When CHCCH* dissociation into CHC* and CH* on Ir(100) is calculated with harmonic transition-state theory on rev-vdW-DF2 (remark: this method missed its lab check on barriers), the log10 of the forward rate constant in s⁻¹ at 200 °C is 3.1, the log10 of the forward rate constant in s⁻¹ at 300 °C is 4.8, the log10 of the forward rate constant in s⁻¹ at 400 °C is 6.1 and the log₁₀(k_−1/s⁻¹), reverse step, per site with θ = 1 for each reacting adsorbate, T = 300 °C is -2.7.

When the reaction Ru(acac)3* → Ru(CH3C(O)CHC(CH2)O)(acac)2* + H* on Ru(0001) precovered with 23.9 B per nm² (1.59 nm² cell, acac: acetylacetonate) is calculated with harmonic transition-state theory on RPBE//rev-vdW-DF2 (remark: the surface itself rearranges; the layer rearranges into a lower form than its reference; the search may have missed a lower arrangement of the layer; may be too fast, as any rise to the separated fragments isn't counted; the reactant is unbound in this method, so this means little), the log10 of the forward rate constant in s⁻¹ at 200 °C is -0.5, the log10 of the forward rate constant in s⁻¹ at 300 °C is 1.9 and the log10 of the forward rate constant in s⁻¹ at 400 °C is 3.5.

We ran harmonic transition-state theory on r2SCAN+rVV10//rev-vdW-DF2 on the surface reaction Ni(PF3)2_ads → Ni(PF3)_ads + PF3_ads on Ni2Al3(10-11), Al termination (remark: the same calculation in rev-vdW-DF2 missed its lab check on barriers) and found that its log10 of the forward rate constant in s⁻¹ at 200 °C is -0.7, its log10 of the forward rate constant in s⁻¹ at 300 °C is 1.7 and its log10 of the forward rate constant in s⁻¹ at 400 °C is 3.4.

We ran harmonic transition-state theory on r2SCAN+rVV10//rev-vdW-DF2 on the reaction Al(CH3)2(Cp)* → Al(CH3)2* + (Cp)* on Al-terminated RuAl(100) (remark: the same calculation in rev-vdW-DF2 missed its lab check on barriers; an adsorbate's ring lies on the surface, and has nearly left its metal) and found that its log10 of the forward rate constant in s⁻¹ at 200 °C is 11.8, its log10 of the forward rate constant in s⁻¹ at 300 °C is 12.2 and its log10 of the forward rate constant in s⁻¹ at 400 °C is 12.4.

We ran harmonic transition-state theory on rev-vdW-DF2 on the reaction SiH3N(CH3)2* → SiH2N(CH3)2* + H* on Si-terminated CoSi2(111) precovered with 3.4 acac per nm² (1.49 nm² cell, acac: acetylacetonate) (remark: this method missed its lab check on clean surfaces' barriers; the surface itself rearranges; the layer rearranges into a lower form than its reference; an adsorbed state may be short-lived; it may split as it lands; the layer has a lower arrangement that the search missed; counts from the reactant's rearranged layer; the top may be too high, as its layer is in a higher form than the reactant's; may be too fast, as any rise to the separated fragments isn't counted) and found that its log10 of the forward rate constant in s⁻¹ at 200 °C is -2.4, its log10 of the forward rate constant in s⁻¹ at 300 °C is -0.4 and its log10 of the forward rate constant in s⁻¹ at 400 °C is 1.0.

When the reaction CH3CH2OH* → CH3CH2O* + H* on Rh(111) precovered with 9.9 F per nm² (1.01 nm² cell) is calculated with harmonic transition-state theory on rev-vdW-DF2 (remark: this method missed its lab check on clean surfaces' barriers; the barrier may be too high, as the path starts above the reactants' lowest state), the log10 of the forward rate constant in s⁻¹ at 200 °C is -6.7, the log10 of the forward rate constant in s⁻¹ at 300 °C is -3.2, the log10 of the forward rate constant in s⁻¹ at 400 °C is -0.6, the log₁₀(k_−1/s⁻¹), reverse step, per site with θ = 1 for each reacting adsorbate, T = 300 °C is 3.0 and the log10 of the reactive sticking probability at 300 °C, assuming no blocking by the layer is -6.3.

We ran harmonic transition-state theory on RPBE//rev-vdW-DF2 on the reaction Al(N(CH3)2)2(acac)* → Al(N(CH3)2)2* + acac* on Al-terminated NiAl(100) (acac: acetylacetonate) (remark: DFT didn't follow the whole path) and found that its log10 of the forward rate constant in s⁻¹ at 200 °C is 4.6, its log10 of the forward rate constant in s⁻¹ at 300 °C is 6.1, its log10 of the forward rate constant in s⁻¹ at 400 °C is 7.2, its log₁₀(k_−1/s⁻¹), reverse step, per site with θ = 1 for each reacting adsorbate, T = 300 °C is 5.6 and its log₁₀ of the surface reaction probability per collision from the gas phase at 300 °C is -1.8.

When Br transfer from adsorbed SiBr2CH3 to the Mo/Si-terminated tetragonal MoSi2(110) surface to give SiBrCH3* and Br* is calculated with harmonic transition-state theory on r2SCAN+rVV10//rev-vdW-DF2 (remark: the same calculation in rev-vdW-DF2 missed its lab check on barriers; no saddle, and the path may rise further), the log10 of the forward rate constant in s⁻¹ at 200 °C is 11.3, the log10 of the forward rate constant in s⁻¹ at 300 °C is 11.6, the log10 of the forward rate constant in s⁻¹ at 400 °C is 11.8 and the log₁₀(k_−1/s⁻¹), reverse step, per site with θ = 1 for each reacting adsorbate, T = 300 °C is 11.8.

When the elementary step BH3* + F* ⟶ BH2* + HF* on F-precovered Mo(321) at 10.8 F per nm² (lateral cell area: 1.11 nm²) is calculated with harmonic transition-state theory on optB88-vdW//rev-vdW-DF2 (remark: the same calculation in rev-vdW-DF2 missed its lab check on clean surfaces' barriers; the layer rearranges into a higher form than its reference, and a lower one may exist), the 200 °C forward rate constant per site at unit coverages, log10(k/s⁻¹) is 0.5, the 300 °C forward rate constant per site at unit coverages, log10(k/s⁻¹) is 2.8 and the 400 °C forward rate constant per site at unit coverages, log10(k/s⁻¹) is 4.5.

When the reaction Al(CH3CH(CH2)CH3)2(dmap)* → Al(CH3CH(CH2)CH3)(dmap)* + CH3CH(CH2)CH3* on Al/Cu-terminated θ-CuAl2(101) (dmap: 1-dimethylamino-2-propoxide) is calculated with harmonic transition-state theory on rev-vdW-DF2 (remark: this method missed its lab check on barriers), the log10 of the forward rate constant in s⁻¹ at 200 °C is 3.3, the log10 of the forward rate constant in s⁻¹ at 300 °C is 4.9, the log10 of the forward rate constant in s⁻¹ at 400 °C is 6.0, the log₁₀(k_−1/s⁻¹), reverse step, per site with θ = 1 for each reacting adsorbate, T = 300 °C is 0.6 and the log₁₀ of the surface reaction probability per collision from the gas phase at 300 °C is -0.3.

We ran harmonic transition-state theory on rev-vdW-DF2 on Si3H8* → SiH3SiH2* + SiH3* on the (111) face of NiSi, Ni/Si-terminated, with 1.9 Cp nm⁻² preadsorbed (lateral cell area: 1.54 nm²) (remark: this method missed its lab check on clean surfaces' barriers) and found that its log10 of the forward rate constant in s⁻¹ at 200 °C is 3.8, its log10 of the forward rate constant in s⁻¹ at 300 °C is 5.0, its log10 of the forward rate constant in s⁻¹ at 400 °C is 5.9, its log₁₀(k_−1/s⁻¹), reverse step, per site with θ = 1 for each reacting adsorbate, T = 300 °C is -7.9 and its log10 of the reactive sticking probability at 300 °C, assuming no blocking by the layer is -6.8.

When the reaction SiH3CH3* → SiH2CH3* + H* on Ru/Si-terminated CsCl-type RuSi(110) precovered with 6.2 CO per nm² (0.97 nm² cell) is calculated with harmonic transition-state theory on rev-vdW-DF2 (remark: this method missed its lab check on clean surfaces' barriers; it may split as it lands), the log10 of the forward rate constant in s⁻¹ at 200 °C is 6.4, the log10 of the forward rate constant in s⁻¹ at 300 °C is 7.6 and the log10 of the forward rate constant in s⁻¹ at 400 °C is 8.4.

When the reaction ZrF4* → ZrF3* + F* on Al-terminated D023-ZrAl3(110) is calculated with harmonic transition-state theory on r2SCAN+rVV10//rev-vdW-DF2 (remark: the same calculation in rev-vdW-DF2 missed its lab check on barriers), the log10 of the forward rate constant in s⁻¹ at 200 °C is 1.0, the log10 of the forward rate constant in s⁻¹ at 300 °C is 3.3, the log10 of the forward rate constant in s⁻¹ at 400 °C is 4.9, the log₁₀(k_−1/s⁻¹), reverse step, per site with θ = 1 for each reacting adsorbate, T = 300 °C is 9.1 and the log₁₀ of the surface reaction probability per collision from the gas phase at 300 °C is 0.0.